| Compound | Symmetry | Method | Remark | Result |
|---|---|---|---|---|
| Zn$_2$PtPd$_9$ | P4/mmm | r2SCAN | - | resistivity times mean free path along worst axis 14.2 ×10⁻¹⁶ Ω m² |
| 6H-Ru$_2$ErBa$_3$O$_9$ | - | HSE06 | 4f levels left out | calculated least direct gap 1.69 eV |
| ErNiGa4 | No. 63 | r2SCAN | - | volume 16.5 Å³/atom |
| NiNbBaAs$_2$ | I$\bar{4}$m2 | r2SCAN | - | volume 22.3 Å³/atom |